| Formula | Case | Method | Remark | Result |
|---|---|---|---|---|
| gaseous BiOF | name: fluorooxobismuth | G0W0@ωB97X-D3(BJ)//ωB97X-D3(BJ) | - | binding energy of occupied level 1 (counted from the highest, with levels of like energy grouped) 10.5 eV |
| gaseous Ru(NMe2) | name: (dimethylamido)ruthenium | G0W0@ωB97X-D3(BJ)//ωB97X-D3(BJ) | not checked against measurements | binding energy of occupied level 1 (counted from the highest, with levels of like energy grouped) 6.7 eV; binding energy of occupied level 2 (counted from the highest, with levels of like energy grouped) 6.8 eV; binding energy of occupied level 3 (counted from the highest, with levels of like energy grouped) 6.8 eV; binding energy of occupied level 4 (counted from the highest, with levels of like energy grouped) 7.9 eV; binding energy of occupied level 5 (counted from the highest, with levels of like energy grouped) 8.1 eV; binding energy of occupied level 6 (counted from the highest, with levels of like energy grouped) 8.9 eV |
| gaseous OsI | name: osmium monoiodide | G0W0@ωB97X-D3(BJ)//ωB97X-D3(BJ) | not checked against measurements | binding energy of occupied level 1 (counted from the highest, with levels of like energy grouped) 7.5 eV; binding energy of occupied level 2 (counted from the highest, with levels of like energy grouped) 7.7 eV; binding energy of occupied level 3 (counted from the highest, with levels of like energy grouped) 8.5 eV; binding energy of occupied level 4 (counted from the highest, with levels of like energy grouped) 8.8 eV; binding energy of occupied level 5 (counted from the highest, with levels of like energy grouped) 9.4 eV; binding energy of occupied level 6 (counted from the highest, with levels of like energy grouped) 9.8 eV |
| gaseous AlCl3 | name: aluminium trichloride | G0W0@ωB97X-D3(BJ)//ωB97X-D3(BJ) | - | binding energy of occupied level 1 (counted from the highest, with levels of like energy grouped) 12.1 eV |
| gaseous V(NtBu)H3 | name: (tert-butylimido)trihydridovanadium | G0W0@ωB97X-D3(BJ)//ωB97X-D3(BJ) | not checked against measurements | binding energy of occupied level 1 (counted from the highest, with levels of like energy grouped) 10.4 eV; binding energy of occupied level 2 (counted from the highest, with levels of like energy grouped) 10.6 eV; binding energy of occupied level 3 (counted from the highest, with levels of like energy grouped) 11.6 eV; binding energy of occupied level 4 (counted from the highest, with levels of like energy grouped) 12.6 eV; binding energy of occupied level 5 (counted from the highest, with levels of like energy grouped) 12.9 eV; binding energy of occupied level 6 (counted from the highest, with levels of like energy grouped) 13.4 eV |
| gaseous acnac | name: the neutral radical of the 4-methylamino-3-penten-2-onato ligand | G0W0@ωB97X-D3(BJ)//ωB97X-D3(BJ) | not checked against measurements | binding energy of occupied level 1 (counted from the highest, with levels of like energy grouped) 8.9 eV; binding energy of occupied level 2 (counted from the highest, with levels of like energy grouped) 9.7 eV; binding energy of occupied level 3 (counted from the highest, with levels of like energy grouped) 9.9 eV; binding energy of occupied level 4 (counted from the highest, with levels of like energy grouped) 9.9 eV; binding energy of occupied level 5 (counted from the highest, with levels of like energy grouped) 10.1 eV; binding energy of occupied level 6 (counted from the highest, with levels of like energy grouped) 10.8 eV |
| gaseous Cr(CO)5(SMe2) | name: pentacarbonyl(dimethyl sulfide)chromium | G0W0@ωB97X-D3(BJ)//ωB97X-D3(BJ) | not checked against measurements | binding energy of occupied level 1 (counted from the highest, with levels of like energy grouped) 7.4 eV; binding energy of occupied level 2 (counted from the highest, with levels of like energy grouped) 7.7 eV; binding energy of occupied level 3 (counted from the highest, with levels of like energy grouped) 10.2 eV; binding energy of occupied level 4 (counted from the highest, with levels of like energy grouped) 12.4 eV; binding energy of occupied level 5 (counted from the highest, with levels of like energy grouped) 13.6 eV; binding energy of occupied level 6 (counted from the highest, with levels of like energy grouped) 13.6 eV |
| gaseous (CF3)2CO | name: hexafluoroacetone | G0W0@ωB97X-D3(BJ)//ωB97X-D3(BJ) | - | binding energy of occupied level 1 (counted from the highest, with levels of like energy grouped) 12.2 eV; binding energy of occupied level 2 (counted from the highest, with levels of like energy grouped) 16.0 eV; binding energy of occupied level 3 (counted from the highest, with levels of like energy grouped) 16.2 eV; binding energy of occupied level 4 (counted from the highest, with levels of like energy grouped) 16.3 eV; binding energy of occupied level 5 (counted from the highest, with levels of like energy grouped) 16.7 eV; binding energy of occupied level 6 (counted from the highest, with levels of like energy grouped) 17.0 eV |
| gaseous MnO(OH)2 | name: dihydroxooxomanganese | G0W0@ωB97X-D3(BJ)//ωB97X-D3(BJ) | not checked against measurements | binding energy of occupied level 1 (counted from the highest, with levels of like energy grouped) 10.3 eV; binding energy of occupied level 2 (counted from the highest, with levels of like energy grouped) 11.0 eV; binding energy of occupied level 3 (counted from the highest, with levels of like energy grouped) 11.5 eV; binding energy of occupied level 4 (counted from the highest, with levels of like energy grouped) 12.0 eV; binding energy of occupied level 5 (counted from the highest, with levels of like energy grouped) 12.2 eV; binding energy of occupied level 6 (counted from the highest, with levels of like energy grouped) 12.3 eV |
| gaseous ZnH(OSiMe3) | name: hydrido(trimethylsiloxo)zinc | G0W0@ωB97X-D3(BJ)//ωB97X-D3(BJ) | - | binding energy of occupied level 1 (counted from the highest, with levels of like energy grouped) 10.1 eV |
| gaseous RhCl(PF3)2 | name: chlorobis(trifluorophosphine)rhodium | G0W0@ωB97X-D3(BJ)//ωB97X-D3(BJ) | not checked against measurements | binding energy of occupied level 1 (counted from the highest, with levels of like energy grouped) 9.3 eV; binding energy of occupied level 2 (counted from the highest, with levels of like energy grouped) 9.7 eV; binding energy of occupied level 3 (counted from the highest, with levels of like energy grouped) 10.2 eV; binding energy of occupied level 4 (counted from the highest, with levels of like energy grouped) 10.6 eV; binding energy of occupied level 5 (counted from the highest, with levels of like energy grouped) 11.6 eV; binding energy of occupied level 6 (counted from the highest, with levels of like energy grouped) 11.7 eV |
| gaseous SiBr(OMe)2 | name: bromodimethoxosilicon | G0W0@ωB97X-D3(BJ)//ωB97X-D3(BJ) | not checked against measurements | binding energy of occupied level 1 (counted from the highest, with levels of like energy grouped) 8.4 eV; binding energy of occupied level 2 (counted from the highest, with levels of like energy grouped) 10.9 eV; binding energy of occupied level 3 (counted from the highest, with levels of like energy grouped) 11.4 eV; binding energy of occupied level 4 (counted from the highest, with levels of like energy grouped) 11.7 eV; binding energy of occupied level 5 (counted from the highest, with levels of like energy grouped) 12.0 eV; binding energy of occupied level 6 (counted from the highest, with levels of like energy grouped) 12.3 eV |
| gaseous Hf(NMe2)2 | name: bis(dimethylamido)hafnium | G0W0@ωB97X-D3(BJ)//ωB97X-D3(BJ) | not checked against measurements | binding energy of occupied level 1 (counted from the highest, with levels of like energy grouped) 5.9 eV; binding energy of occupied level 2 (counted from the highest, with levels of like energy grouped) 8.4 eV; binding energy of occupied level 3 (counted from the highest, with levels of like energy grouped) 8.8 eV; binding energy of occupied level 4 (counted from the highest, with levels of like energy grouped) 11.2 eV; binding energy of occupied level 5 (counted from the highest, with levels of like energy grouped) 11.5 eV; binding energy of occupied level 6 (counted from the highest, with levels of like energy grouped) 13.2 eV |
| gaseous ZrF4(OH2) | name: aquatetrafluorozirconium | G0W0@ωB97X-D3(BJ)//ωB97X-D3(BJ) | not checked against measurements | binding energy of occupied level 1 (counted from the highest, with levels of like energy grouped) 14.4 eV; binding energy of occupied level 2 (counted from the highest, with levels of like energy grouped) 14.7 eV; binding energy of occupied level 3 (counted from the highest, with levels of like energy grouped) 15.2 eV; binding energy of occupied level 4 (counted from the highest, with levels of like energy grouped) 15.7 eV; binding energy of occupied level 5 (counted from the highest, with levels of like energy grouped) 15.9 eV; binding energy of occupied level 6 (counted from the highest, with levels of like energy grouped) 17.6 eV |
| gaseous Si(SiMe3)Cl3 | name: trichloro(trimethylsilyl)silane | G0W0@ωB97X-D3(BJ)//ωB97X-D3(BJ) | - | binding energy of occupied level 1 (counted from the highest, with levels of like energy grouped) 10.0 eV; binding energy of occupied level 2 (counted from the highest, with levels of like energy grouped) 11.5 eV; binding energy of occupied level 3 (counted from the highest, with levels of like energy grouped) 11.5 eV; binding energy of occupied level 4 (counted from the highest, with levels of like energy grouped) 11.9 eV; binding energy of occupied level 5 (counted from the highest, with levels of like energy grouped) 12.6 eV; binding energy of occupied level 6 (counted from the highest, with levels of like energy grouped) 13.2 eV |
| gaseous Nb(NtBu)(NEt2)2 | name: (tert-butylimido)bis(diethylamido)niobium | G0W0@ωB97X-D3(BJ)//ωB97X-D3(BJ) | not checked against measurements | binding energy of occupied level 1 (counted from the highest, with levels of like energy grouped) 6.2 eV; binding energy of occupied level 2 (counted from the highest, with levels of like energy grouped) 7.9 eV; binding energy of occupied level 3 (counted from the highest, with levels of like energy grouped) 8.2 eV; binding energy of occupied level 4 (counted from the highest, with levels of like energy grouped) 8.7 eV; binding energy of occupied level 5 (counted from the highest, with levels of like energy grouped) 8.9 eV; binding energy of occupied level 6 (counted from the highest, with levels of like energy grouped) 10.7 eV |